V3TiO6 in R3, #146 (under biaxial strain of +1% in the (0001) plane, other dimensions fixed) was studied in DFT (PBEsol), where its magnetic moment equals 0.12 μB/atom.